As measured, SrSeO4 (P21/c) has a formation enthalpy of -1152.7 kJ/mol (single crystal, 298.15 K, derived via ionic enthalpies, possible systematic error, solution calorimetry and solubility). Calculations on SrSeO4 [P21/c] with r²SCAN yield a formation energy of -1.9 eV atom⁻¹. With r2SCAN+rVV10, we obtain for orthorhombic CaPrCrO4 [Cmc21, #36] a formation energy of -3.2 eV atom⁻¹. With r²SCAN, we obtain for Ti3V [Immm] (no spin) a formation energy of 0.1 eV atom⁻¹. With GGA-PBEsol, we obtain for hexagonal Zr5CuIn3 [P-62m, #189] a formation energy of -0.3 eV atom⁻¹. Calculations on GdHg5 [P-62m] with r²SCAN yield a formation energy of -0.3 eV atom⁻¹. Calculations on tetragonal HfMn3Pd12 [P4/mmm, #123] with r²SCAN yield a formation energy of -0.5 eV atom⁻¹. With r²SCAN, we obtain for tetragonal SmCuAl3 [I4mm, #107] a formation energy of -0.5 eV atom⁻¹. Calculations on pyrochlore Gd2Mo2O7 with r2SCANh yield a formation energy of -2.9 eV atom⁻¹. Calculations on orthorhombic CsGdBeTe3 [Cmcm, #63] with r²SCAN yield a formation energy of -1.2 eV atom⁻¹. Calculations on hexagonal TlSc4Se3 [P63/mmc, #194] with r2SCAN+rVV10 yield a formation energy of -1.5 eV atom⁻¹. With r2SCAN+rVV10, we obtain for orthorhombic Sr3Ir [Pnma, #62] a formation energy of -0.1 eV atom⁻¹. Calculations on Sc2SnO2 [I4/mmm] with r²SCAN yield a formation energy of -2.7 eV atom⁻¹.